crystal, case, functional, remark, C_Q(¹⁷O) [MHz]
amorphous In-Ga oxide (In:Ga = 1:2), "O atom (bonded to 3 Ga; to 1 In and 3 Ga without the defect; 3.55 Å from the defect) at an O vacancy (charge +2; the missing O was bonded to 1 In and 2 Ga; nearest metals Ga at 2.1 Å, Ga at 2.2 Å, In at 2.9 Å, In at 3.3 Å and Ga at 3.4 Å)", HSE06 on r2SCAN geometries, such values missed their lab check; a learned potential made the glass, 5.91